Calculated properties

We ran DFT (r2SCAN) on tetragonal Na3PS4 [P-421c] and found that its density is 2.22 g/cm³, its energy above competing phases is -46 meV/atom and its cohesive energy is 3.36 eV/atom. In experiments on Na3PS4 (cubic, I-43m), the density is 2.2 g/cm³ (approximate value). When Y3O4Cl [P4/mmm] is calculated with DFT (r2SCAN), the density is 4.53 g/cm³ and the cohesive energy is 6.66 eV/atom. When ZnCo2Al2O7 [R3m] is calculated with DFT (r2SCAN), the density is 5.20 g/cm³ and the cohesive energy is 5.29 eV/atom. When Zn2ScO2N [P-3m1] is calculated with DFT (r2SCAN), the density is 5.21 g/cm³, the energy above competing phases is 13 meV/atom and the cohesive energy is 4.79 eV/atom. When BiMn2O6 [P-31m] is calculated with r2SCAN+U, the density is 6.87 g/cm³. When half-Heusler TbNiSb [F-43m] is calculated with DFT (r2SCAN), the density is 8.87 g/cm³ and the energy above competing phases is -72 meV/atom. When K4Ru4Zn2As5 [I4/mmm] is calculated with r2SCAN+rVV10, the density is 5.56 g/cm³, the cohesive energy is 3.61 eV/atom and the states at Fermi level is 0.46 per eV per atom. We ran DFT (r2SCAN) on AmO [P63mc] and found that its density is 10.77 g/cm³, its cohesive energy is 5.39 eV/atom and its states at Fermi level is 0.224 per eV per atom. As measured, AmO (fcc, Fm-3m) has a density of 13.397 g/cm³. We ran vdW-DF3-opt2 on Ba2IrI2 [R-3m] and found that its density is 5.73 g/cm³ and its states at Fermi level is 1.243 per eV per atom. When wurtzite-kesterite Cu2ZnSiS4 is calculated with DFT (r2SCAN), the density is 4.04 g/cm³, the energy above competing phases is -17 meV/atom and the cohesive energy is 3.90 eV/atom. Experimentally, Cu2ZnSiS4 (orthorhombic, Pmn21) has a density of 3.94 g/cm³. We ran BEEF-vdW on K2ZrAs2 [P-3m1] and found that its density is 3.07 g/cm³ and its states at Fermi level is 0.40 per eV per atom. When TiTeSe4 [Cmc21] is calculated with optB86b-vdW, the density is 5.28 g/cm³ and the energy above competing phases is 8 meV/atom. When LiBa2Pt2 [C2/c] is calculated with DFT (r2SCAN), the density is 8.58 g/cm³, the energy above competing phases is 40 meV/atom, the cohesive energy is 4.10 eV/atom and the states at Fermi level is 0.42 per eV per atom. We ran r2SCAN+rVV10 on PdSbSe [P213] and found that its density is 7.94 g/cm³, its energy above competing phases is -81 meV/atom, its cohesive energy is 3.77 eV/atom and its states at Fermi level is 0.41 per eV per atom. Measurements on it find a density of 8.09 g/cm³ (milotaite, calculated from X-ray cell). We ran DFT (r2SCAN) on BaAlGe [P-6m2] and found that its density is 4.61 g/cm³, its energy above competing phases is -22 meV/atom, its cohesive energy is 3.74 eV/atom and its states at Fermi level is 0.46 per eV per atom. We ran DFT (r2SCAN) on Na3ZnB5O10 [P21/c] and found that its density is 2.72 g/cm³, its energy above competing phases is -1 meV/atom and its cohesive energy is 5.79 eV/atom. Experiment gives it a density of 2.668 g/cm³ (calculated from X-ray cell, X-ray diffraction).